At the RPBE level, orthorhombic intermetallic ScCoSn(101) surface [Pnma, no. 62] (remark: on (101), with the saddle 0.06 eV below the gas) shows a dissociative adsorption barrier of gas-phase NH$_{3}$ (RPBE) of 0.00 eV.
At the r²SCAN+U level, orthorhombic AlMoO$_{4}$ (aluminum molybdenum oxide) [Cmmm, no. 65] shows a total magnetic moment per atom of 0.00 μ_B/atom.
At the r²SCAN+rVV10 level, hexagonal intermetallic LiAl$_{5}$(10$\bar{1}$0) surface [P6/mmm, no. 191] shows a surface energy σ of 0.81 J m-2.
At the r²SCAN+rVV10 level, hexagonal intermetallic Lu$_{2}$In(11$\bar{2}$4) surface [P6$_{3}$/mmc, no. 194] shows a workfunction of 3.73 eV.
At the r²SCAN+rVV10, harmonic level, trigonal YZr$_{2}$N$_{3}$ (yttrium zirconium nitride) [P$\bar{3}$m1, no. 164] shows a lowest zone-center optical phonon frequency from r2SCAN (imaginary modes shown as negative) of 142 cm⁻¹, a largest vibrational wavenumber at the Brillouin-zone centre (r2SCAN, LO shift omitted) of 490 cm⁻¹, a lowest cell-doubling phonon frequency (r2SCAN, negative if imaginary) of 92 cm⁻¹, a largest-magnitude imaginary frequency in the r2SCAN phonon spectrum (shown as negative, 0 if none) of 0 cm⁻¹, an ω$_{max}$ (r2SCAN) of 527 cm⁻¹ and an average phonon frequency (r2SCAN) of 332 cm⁻¹.
According to r²SCAN+rVV10, monoclinic Br$_{5}$C$_{2}$Sc$_{4}$ [C2/m, no. 12] has a bulk modulus of 44 GPa.
According to r²SCANh, triclinic Ca$_{7}$GaMo$_{8}$O$_{32}$ (calcium gallium molybdenum oxide) [P1, no. 1] (remark: the magnetic order is undecided) has a maximum atomic magnetic moment μ$_{max}$ of 0.17 Bohr magnetons and a saturation magnetic polarisation J$_{s}$ of 0.02 T.
According to the study of a defect (r²SCAN+rVV10, against HSE06's band edges), the $\mathrm{Ge_{Sb}}$ defect in wurtzite indium antimonide has a ΔE$_{f}$ of the defect at midgap under optimal growth conditions for its formation of 0.34 eV.